formula & space group & system & functional & remark & result \\
\hline
K2RbTlCd2Si2S8 & P222 & - & SevenNet-l3i5+D3(BJ) (machine-learned potential) & - & ω$_{max}$(Γ) of the simulation cell 491.4 1/cm \\
ScZr$_{5}$N$_{6}$ & C2/m & carbon-for-nitrogen substitution (site 1 of 2), substitution level 1/18 & DFT (LDA) & doubtful: it includes the strain energy of another functional's geometry & substitutional energy 2.52 eV \\
RbCrSe2 & R3m & neutral Se vacancy (site 1 of 2), 28-atom cell & DFT-r2SCAN & - & total spin magnetic moment of the cell 23 Bohr magnetons; maximum site-projected spin moment 3.569 Bohr magnetons \\
Au2Ag7Sn3 & Amm2 & - & TM & doubtful & average DOS within approximately ±0.4 eV of the Fermi level 0.320 states/eV per atom \\
KCdCO$_{3}$F & P$\bar{6}$c2 & nitrogen-for-oxygen substitution, substitution level 1/18 & DFT-r2SCAN & - & substitutional energy 4.41 eV \\
MgRhZn & I4mm & - & DFT-r2SCAN & - & average DOS within approximately ±0.4 eV of the Fermi level 0.270 states/eV per atom \\
CrRh$_{3}$(100) slab & I4/mmm & 5.6 Å thick & DFT-PBEsol & - & work function φ 4.85 eV \\
FrZnAs & P63/mmc & Cd substituting for Zn, 1 in 8 & r2SCAN+D4 & - & calculated maximum bandgap in the neighbourhood of the Fermi energy 0.331 eV; calculated energy gap between occupied and unoccupied states 0.331 eV \\
Ba$_{2}$CrO$_{3}$F & P4/nmm & - & DFT-PBEsol & - & C33 116.7 GPa; C44 32.39 GPa; maximum site-projected spin moment 2.348 Bohr magnetons; VRH Poisson's ratio 0.298; longitudinal sound velocity v$_{l}$ (polycrystalline) 5.041 km s⁻¹; polycrystalline transverse sound velocity 2.706 km s⁻¹ \\
MgZr$_{9}$In$_{2}$ & P4/mmm & neutral indium vacancy, cell size N$_{atoms}$ = 24 & DFT-PBEsol & - & average DOS within approximately ±0.4 eV of the Fermi level 1.082 states/eV per atom \\
La$_{2}$PtCu$_{3}$Al$_{4}$ & C222 & tin-for-aluminum substitution (site 2 of 3), substitution level 1/12 & DFT-r2SCAN & - & a 6.060 Å; lattice constant b 6.085 Å; cell parameter along the c axis 10.36 Å; mean distance between the dopant and its 4 nearest neighbours 2.621 Å; relative change in volume per atom 1.222 % \\
BaZrWN$_{4}$(110) slab & P2$_{1}$/m & 8.0 Å thick & DFT-r2SCAN & doubtful: the cells may differ in a second way, such as a distortion that only some of them made, so their differences needn't come from the stated change & calculated band gap E$_{g}$ 2.08 eV \\
Ni$_{2}$ZnAl$_{2}$ & P$\bar{3}$m1 & - & PET-OMat-S (machine-learned potential) & - & enthalpy of formation -0.44 eV per atom \\
CaIn$_{2}$Bi$_{2}$ & P6$_{3}$/mmc & lanthanum-for-calcium substitution, substitution level 1/6 & DFT-PBEsol & - & calculated energy gap between occupied and unoccupied states 0.000 eV \\
Ge$_{2}$Si(101) slab & I4$_{1}$/amd & hydrogen-terminated film, 7.7 Å thick & DFT (LDA) & - & calculated lowest direct bandgap 1.265 eV \\
ordered Ta$_{0.5}$Nb$_{0.5}$W$_{0.5}$Mo$_{0.5}$ & F$\bar{4}$3m & neutral tungsten-on-molybdenum antisite defect, cell size N$_{atoms}$ = 32 & OFR2 & - & average DOS within approximately ±0.4 eV of the Fermi level 0.759 states/eV per atom \\
Ta$_{2}$Fe$_{3}$Sn & P6$_{3}$/mmc & - & rVV10 & - & average DOS within approximately ±0.4 eV of the Fermi level 0.994 states/eV per atom; spin polarization near the Fermi level 9.56 %; maximum site-projected spin moment 1.689 Bohr magnetons \\
LaNi$_{3}$Zn$_{2}$ & Cmcm & - & DFT-PBEsol & - & lowest zone-centre optic mode frequency (negative when imaginary) 62.94 1/cm \\
BaAuGe & P63/mmc & Zn substituting for Au, 1 in 8 & DFT-r2SCAN & - & a 4.461 Å; cell parameter along the c axis 9.804 Å; mean distance between the dopant and its 3 nearest neighbours 2.500 Å; relative change in volume per atom -0.143 % \\
FeCoPt$_{4}$Ni$_{3}$ & Cm & - & EAM (force field) & - & polycrystalline transverse sound velocity 1.850 km s⁻¹; Debye temperature Θ$_{D}$ from the average sound velocity 268.3 K \\
Ti$_{3}$Cu$_{2}$Al$_{4}$(010) slab & C2/m & 8.5 Å thick & DFT-HSE06 & - & average DOS within approximately ±0.2 eV of the Fermi level 0.454 states/eV per atom \\
ZrTiSn & P4/nmm & - & r2SCAN+SOC & - & enthalpy of formation -0.51 eV per atom \\
La$_{2}$ZrO$_{5}$ & Cmcm & yttrium-for-lanthanum substitution, substitution level 1/8 & DFT-HSE06 & - & calculated maximum bandgap in the neighbourhood of the Fermi energy 5.175 eV; calculated energy gap between occupied and unoccupied states 5.175 eV \\
Co2AgCu3 & P3m1 & - & DFT (LDA) & doubtful: it includes the strain energy of another functional's geometry & enthalpy of formation 0.16 eV per atom \\